compound; system; method; remark; potential energy V (zero for the slab at rest with the projectile far away) [eV]
bare monoclinic HfO2(-111); one impact of a neutral 50 eV Kr atom, incident along the normal, on a line that passes 0.80 Å from O 1.2 Å below the top and 1.59 Å from Hf 1.2 Å below the top, slab at 0 K, at the moment of the greatest force on the projectile; r2SCAN meta-GGA; "not checked against measurements; one trajectory, not a mean"; 19.48
W(110) with 14.2 nm⁻² of O added to the clean surface; one impact of a neutral 15 eV Ar atom, incident along the normal, on a line that passes 1.43 Å from O 1.2 Å above the top and 1.75 Å from O 1.2 Å above the top, slab at 0 K, at the moment of the greatest force on the projectile; RPBE on r2SCAN geometries; "not checked against measurements; one trajectory, not a mean"; 12.60
(100)-oriented Si slab with a 2×1 reconstruction and every dimer atom singly terminated by Br; one impact of a neutral 5 eV F atom, normal incidence at 0 K, aimed 0.1 Å off the highest Si, the path missing an Br 2.1 Å above the top by 0.77 Å and a top-level Si by 0.10 Å, when the force on the projectile is largest; RPBE on r2SCAN geometries; "not checked against measurements; one trajectory, not a mean"; 2.93
(100) face of TiN with no adsorbed species; one impact of a neutral 50 eV Ar atom, normal incidence, impact line 0.63 Å from a top N atom and 1.49 Å from a Ti atom 0.2 Å below the top, slab at 0 K, at peak force on the projectile; r2SCAN meta-GGA; "not checked against measurements; one trajectory, not a mean"; 22.59
GaN(0001) with an Cl to top-Ga ratio of 3:4; one impact of a neutral 25 eV Xe atom, incident along the surface normal, on a trajectory passing 1.42 Å from the Cl atom 1.8 Å above the top and 0.16 Å from the Ga atom 0.1 Å below the top, substrate at 0 K, at the moment of maximum force on the projectile; RPBE on r2SCAN geometries; "not checked against measurements; one trajectory, not a mean"; 12.15